DFT results

Calculations on Os2AlInO8 (P-1) with HSE06 (remark: doubtful) yield a computed E_gap of 0.94 eV.

Calculations on L12 NbRu3 (under biaxial strain of -2.4% in the (111) plane) with PET-OMat-S (machine-learned potential) yield a lowest optical phonon frequency at Γ (imaginary shown as negative) of 110.2 1/cm.